Calculated properties

We ran HSE06 hybrid DFT on layered perovskite Sr2RuO4 in I4/mmm and found that its spin moment of Ru is 1.02 μB.